| formula | symmetry | functional | CBM effective mass [m₀] |
|---|---|---|---|
| La3ZnAlSe7 | P6_3, no. 173 | r²SCAN+rVV10 | 1.00 |
| C3H4F3NO | P2_1/c, no. 14 | r²SCAN+rVV10 | 5.80 |
| SrFe2OS2 | Pmmn, no. 59 | DFT-r2SCAN | 6.20 |
| Ag5(AsO4)Se | P4/nmm, no. 129 | DFT-r2SCAN | 0.23 |
| BiN3S4Cl4 | P-1, no. 2 | r²SCAN+rVV10 | 10.00 |
| C26H30O10 | P-1, no. 2 | r²SCAN+rVV10 | 5.90 |
| Cs2CN2 | Immm, no. 71 | r²SCAN+rVV10 | 0.60 |
| olivine-type Mg2SnSe4 | - | r²SCAN+rVV10 | 0.51 |
| LiScGeO4 | Pnma, no. 62 | DFT-r2SCAN | 0.67 |
| MnPtO4 | P2_1/c, no. 14 | r²SCAN+U | 1.00 |
| K4AmO4 | C2/m, no. 12 | DFT-r2SCAN | 1.50 |
| USnCl6 | P-31c | r²SCAN+U | 11.00 |
| Y3Al5S12 | Ia-3d, no. 230 | DFT-r2SCAN | 0.68 |
| CsAgUTe3 | Cmcm | r²SCAN+rVV10 | 2.50 |
| Na3NdEr2Te6 | C2/m, no. 12 | r²SCAN+rVV10 | 0.45 |
| MgTa2O6 (magnesium tantalate) | Pbcn, no. 60 | DFT-r2SCAN | 2.50 |
| Gd3AlO6 | Cmc2_1, no. 36 | DFT-r2SCAN | 2.90 |
| K3Cu(CN)4 | R3c | DFT-r2SCAN | 4.10 |
| NaCaVCl6 | P-31c, no. 163 | r²SCAN+U+rVV10 | 9.30 |
| Pb3Se2Cl2 | C2/m | r²SCAN+rVV10 | 0.29 |
| SnSe5 | C2/m, no. 12 | r²SCAN+rVV10 | 0.31 |
| MnSc2ZrS6 | R3, no. 146 | DFT-r2SCAN | 2.00 |
| Ra2AmSbO6 | R-3m, no. 166 | DFT-r2SCAN | 2.70 |
| Ag3OF2 | C2/m, no. 12 | DFT-r2SCAN | 1.00 |
| stibivanite (VSb2O5) | C2/c, no. 15 | r²SCAN+U | 1.10 |
| Ce2Te4O11 | C2/c, no. 15 | r²SCAN+U | 2.50 |
| Sr10Mg5WMo4O30 | P-1, no. 2 | DFT-r2SCAN | 2.20 |
| SmCuPCl | R-3m | r²SCAN+rVV10 | 0.68 |
| C6H6IKO4S | P2_1/c, no. 14 | r²SCAN+rVV10 | 6.00 |
| double perovskite Sm2NiMnO6 | - | r²SCAN+U | 2.00 |
| C13H16O3Si | Cc, no. 9 | r²SCAN+rVV10 | 22.00 |
| Rb2Mg3Br8 | C2/m | r²SCAN+rVV10 | 0.37 |